DFT results

According to PBEsol, Mg4Ni3 (space group C2/m) has an energy of formation of -0.03 eV/atom. At the PET-OMat-S (machine-learned potential) level, Ge2 Ni3 Pt1 Si2 (space group Pm) shows an energy of formation of -0.41 eV/atom.